* LuPd2Ge [Pnma], r2SCAN structure, axes c < b < a: r2SCAN + SOC average Fermi velocity 4.10 ×10⁵ m/s
* Si(nPr)(OMe)3 adsorbed on hydroxylated anatase TiO2(001), with 4.7 terminal OH per nm², associative (non-dissociative) adsorption at 0.78 nm⁻²: RPBE-D3//r2SCAN+rVV10 (remark: not checked against measurements; the real surface's reconstruction is left out) ΔE$_{ads}$ (negative means binding) -1.11 eV
* (La, Mo) co-doped monoclinic ZrO$_{2}$ (P21/c) with 6.25% La and 3.12% Mo on the cation sites, zero external stress, random alloy modelled by one Zr$_{29}$La$_{2}$MoO$_{64}$ SQS: DFT-LDA (remark: not checked against measurements) shortest cell edge in the pseudocubic setting 5.117 Å, intermediate pseudocubic lattice constant 5.213 Å, max(a$_{pc}$, b$_{pc}$, c$_{pc}$) 5.254 Å
* amorphous Hf$_{2}$Si$_{2}$O$_{5}$N$_{2}$ network, reaction Hf-O + H2O → Hf-OH + H-O of one molecule with one Hf-O bond, mean from a sample of 3 typical bonds: rev-vdW-DF2 on r2SCAN+rVV10 geometries (remark: the same calculation in r2SCAN+rVV10 missed its lab check on reaction energies; a learned potential made the glass; the search is unsure in glasses with a metal; many such bonds gave no path; at some sites the attacked bond doesn't fully break) ΔE$_{r}$ with respect to the isolated gas molecule and the empty glass host (exothermic if < 0) 0.56 eV
* bare (110) face of molybdenum, diethylzinc adsorbed, 1.12 nm² supercell: transition-state theory on rev-vdW-DF2//r2SCAN+rVV10 (remark: this method missed its lab check on desorption) Arrhenius activation energy for molecular desorption (250 °C) 1.64 eV, lg(k$_{des}$/s⁻¹), molecular desorption, T = 150 °C -2.4, lg(k$_{des}$/s⁻¹), molecular desorption, T = 250 °C 1.4, lg(k$_{des}$/s⁻¹), molecular desorption, T = 350 °C 3.9, lg(k$_{des}$/s⁻¹), molecular desorption, T = 450 °C 5.7
* B32 LiAl(110) with a flat, clean surface, primitive surface cell: r²SCAN top-layer relaxation (negative inward) 2.7 %
* clean amorphous HfO$_{2}$ surface, reaction Hf(HCOO)4* + 4 H* (on O) → Hf vacancy holding 4 H + Hf(HCOO)4(g) at a top Hf atom (originally bonded to 5 O), 1.19 nm² surface cell: HSE06-D3(BJ)//r2SCAN+rVV10 (remark: not checked against measurements; a state may be metastable; one patch of a glass that a learned potential made) energy to desorb the etch product 3.85 eV
* bare TiSi$_{2}$ (C54) (001), reaction C4H7O* → C3H7* + CO* at a full inhibitor layer of butanal (bound by butanal → C4H7O* + H*; 3.8 per nm²), 1.57 nm² supercell: RPBE//r2SCAN+rVV10 (remark: r2SCAN+rVV10 missed its lab check on layers' densities and losses; the slab has a lower form) energy barrier to reaction 1.45 eV